Relaxed structures from a DFT study of a free-standing (111) film of 5 cation layers cut from cubic (fluorite, Fm-3m) CeO2; at -2% biaxial strain, bare

They can include metastable forms, forms that only their symmetry keeps from distorting, and reference structures, such as a clean host or a free molecule. Many lattices were held, and may come from another functional. Learned potentials proposed many of the starting structures, and made any amorphous part.

A bulk crystal (CeO2), relaxed in r2SCAN+rVV10 with the lattice of the film's plane held:
{"group": "R-3m", "cell": {"a": 3.761, "c": 9.624}, "sites": [["Ce", "3a", 0, 0, 0], ["O", "6c", 0, 0, 0.2492]]}

A film (20 Ce and 40 O atoms), relaxed in r2SCAN+rVV10:
60
Lattice="7.5212 0 0 3.7606 6.5136 0 0 0 28.4" pbc="T T F"
O 3.761 0.002 6.994
O 7.521 0.002 6.994
O 5.641 3.259 6.994
O 9.402 3.259 6.994
Ce 1.88 1.088 7.799
Ce 5.641 1.088 7.799
Ce 3.761 4.345 7.799
Ce 7.521 4.345 7.799
O 3.761 2.173 8.615
O 7.521 2.173 8.615
O 5.641 5.43 8.615
O 9.402 5.43 8.615
O 1.881 1.087 10.169
O 5.641 1.087 10.169
O 3.761 4.344 10.169
O 7.521 4.344 10.169
Ce 3.761 2.173 10.99
Ce 7.522 2.173 10.99
Ce 5.641 5.43 10.99
Ce 9.402 5.43 10.99
O 0 0.002 11.799
O 3.761 0.002 11.799
O 1.881 3.258 11.799
O 5.641 3.258 11.799
O 3.761 2.173 13.39
O 7.521 2.173 13.391
O 5.641 5.43 13.391
O 9.402 5.43 13.391
Ce 0 0.002 14.2
Ce 3.761 0.002 14.2
Ce 1.881 3.258 14.2
Ce 5.641 3.258 14.2
O 1.881 1.087 15.01
O 5.641 1.087 15.01
O 3.761 4.344 15.01
O 7.522 4.344 15.01
O 0 0.001 16.601
O 3.761 0.001 16.601
O 1.881 3.258 16.601
O 5.641 3.258 16.601
Ce 1.881 1.087 17.411
Ce 5.641 1.087 17.411
Ce 3.761 4.344 17.411
Ce 7.522 4.344 17.411
O 3.761 2.173 18.231
O 7.522 2.173 18.231
O 5.641 5.429 18.231
O 9.402 5.429 18.231
O 1.881 1.087 19.786
O 5.642 1.087 19.786
O 3.761 4.344 19.786
O 7.522 4.344 19.786
Ce 3.762 2.173 20.601
Ce 7.522 2.173 20.601
Ce 5.642 5.43 20.601
Ce 9.403 5.429 20.601
O 0.001 0.002 21.406
O 3.762 0.002 21.406
O 1.881 3.259 21.406
O 5.642 3.259 21.406
